Formula; Case; Method; Remark; Electron affinity (EA) [eV]
diantimony triselenide; neutral selenium vacancy (V_Se) (site 2 of 3) in a sheet, 30 atoms per supercell; HSE06@PBE; doubtful; 4.22